DFT results

## RbKNbCl6 in P-31c
r2SCAN+rVV10 results
site-projected magnetic moment of Nb: 0.64 μ_B

## ReLi5O5 in C2/m
r2SCAN results
mean atoms-in-molecules (AIM) basin volume for Li: 3.1 Å³
mean atoms-in-molecules (AIM) basin volume for Re: 10.2 Å³
mean atoms-in-molecules (AIM) basin volume for O: 15.4 Å³